* Mo(110)-(2×1)-O (θ = 1/2, 3-fold hollow sites), surface Mo atom (bonded to O and 9 Mo, and to N of the adsorbate; 1.1 Å below the adsorbate-free surface's top heavy atom) beside adsorbed atomic N, coverage 0.89 per nm²: r²SCAN+rVV10 bond length Mo-O 1.98 Å, shortest bond length Mo-Mo 2.54 Å, longest bond length Mo-Mo 3.22 Å, bond length Mo-N (to the adsorbate) 1.95 Å
* Si(111), with one H on each top Si atom, Mo atom (in ClMoO2; bonded to 2 O and Cl, and to Si of the surface) of the adsorbed product of the step Si-H* + MoO2Cl2 → Si-MoO2Cl* + HCl, coverage 0.87 per nm²: r²SCAN+rVV10 (remark: the product may have lower forms) bond length Mo-O 1.69 Å, bond length Mo-Cl 2.26 Å, bond length Mo-Si (to the surface) 2.55 Å, height above the adsorbate-free surface's top heavy atom 2.5 Å